DFT results

splitting of RhCl(PF3)2* into co-products RhCl(PF3)* and PF3* on the (100) face of rhodium / harmonic transition-state theory on optB88-vdW//rev-vdW-DF2 (remark: the same calculation in rev-vdW-DF2 missed its lab check on barriers; it probably has a faster way to split) / log10 of the reverse rate constant in s⁻¹ at 300 °C, per site at unit coverages: 9.7 / log10 of the reaction probability per gas-surface collision at 300 °C: 0.0